DFT results

At the r²SCAN ΔSCF on r²SCAN+rVV10 geometries level, a surface Co atom (bonded to 9 Co, and to P of the adsorbate; 0.1 Å above the adsorbate-free surface's top heavy atom) beside reacted PH3 (split into PH2 (on Co) and H (on Co)) on pristine cobalt (0001) substrate (adsorption density 1.19 nm⁻²) (remark: its lab check passed, but had no case like this; its calibration, in a metal, may not carry over; other products may be lower; about the mean of a spin-split line) shows a BE(Co 2p3/2) relative to the Fermi edge with single-line experimental calibration of 778.38 eV.